{"compound": "ScIrSi3(100)", "space_group": "I4mm, No. 107", "system": "8.1 Å thin film", "method": "DFT (PBEsol)", "work function [eV]": 4.49}
{"compound": "TaSiC2(11-20)", "space_group": "R3m, No. 160", "system": "8.0 Å thin film", "method": "DFT (PBEsol)", "work function [eV]": 4.17}